DFT results

Within transition-state theory on ωB97M-V//r²SCAN+rVV10, tricarbonyl(trimethylenemethane)ruthenium adsorbed on a full inhibitor layer of phenylphosphonic acid (bound by PhPO3H2 + OH* → PC6H6O3* + H2O; 3.4 per nm²) on non-crystalline SiO2 with 4.1 surface OH groups per square nanometer (1.45 nm² surface unit cell, gas-phase pressure of 10 Pa) (remark: not checked against measurements; one patch of a glass that a learned potential made; the slab has a lower form; with estimated vibrations) is found to have a log10 of the equilibrium fractional coverage by the intact molecule, ignoring reactions (250 °C) of -8.1. The reaction O-H* + MoO2(acac)2 → O-MoO2(acac)* + Hacac (MoO2(acac)2 = bis(acetylacetonato)dioxomolybdenum) on TiN(111), with a full layer of O in the places of the next N, and H on one O in three (1.62 nm² cell, gas at 10 Pa) was studied in transition-state theory on r²SCAN+rVV10 (remark: not checked against measurements; a structure isn't fully relaxed; other bonds change too), where its Arrhenius activation energy of desorption of the gaseous product (250 °C) equals 0.89 eV, its log10 of the prefactor of desorption of the gaseous product in s⁻¹ (250 °C) equals 19.7 and its log10 of the rate constant of desorption of the gaseous product in s⁻¹ (250 °C) equals 11.2. Within rev-vdW-DF2//r²SCAN+rVV10, the reaction MoOCl4 → MoOCl3* + Cl* on m-HfO2(-111) with surface hydroxyls present as bridging OH (2.3 nm⁻²) and terminal OH (2.3 nm⁻²) (in-plane cell area 1.31 nm²) (remark: r2SCAN+rVV10 missed its lab check on barriers; a higher saddle may lie on the way; a lower path may exist; other bonds change too) is found to have a transition-state energy (relative to the separated reactants) of -1.64 eV. Within transition-state theory on optB88-vdW//r²SCAN+rVV10, the reaction [C4H9S]* + AlEt3 → Et* + [C4H9S]AlEt2 (AlEt3 = triethylaluminium) at a full inhibitor layer of butanethiol (bound by BuSH → C4H9S* + ½ H2; 6.1 per nm²) on bare tungsten(110) (1.48 nm² surface unit cell, gas-phase pressure of 10 Pa) (remark: not checked against measurements; an inhibitor lifts off the surface, over an unknown barrier; from a constrained structure, not a true saddle; with estimated vibrations) is found to have a log10 of the rate constant of the reaction from the adsorbed state in s⁻¹ (250 °C) of -32.2. Tris(tert-butoxy)(hydroxy)silane adsorbed on a full inhibitor layer of butanethiol (bound by BuSH → C4H9S* + ½ H2; 6.1 per nm²), less one molecule per cell, on bare Cu(111) (1.48 nm² cell) was studied in rev-vdW-DF2//r²SCAN+rVV10 (remark: not checked against measurements), where its molecular adsorption energy (negative if bound) equals -0.56 eV. Within transition-state theory on r²SCAN+rVV10, the reaction HfCl4 → HfCl3* + Cl* at a full inhibitor layer of 1-octanethiol (bound by OctSH → C8H17S* + ½ H2; 5.7 per nm²), less one molecule per cell, on bare ruthenium(0001) (1.57 nm² surface unit cell, gas-phase pressure of 10 Pa) (remark: not checked against measurements; from a constrained structure, not a true saddle; the reference layer relaxed to a lower form; the top may be a constrained point on the way into the layer; with estimated vibrations) is found to have a log10 of the net rate per site in s⁻¹, ignoring competing reactions (150 °C) of -13.9, a log10 of the net rate per site in s⁻¹, ignoring competing reactions (250 °C) of -11.4 and a log10 of the net rate per site in s⁻¹, ignoring competing reactions (350 °C) of -9.6.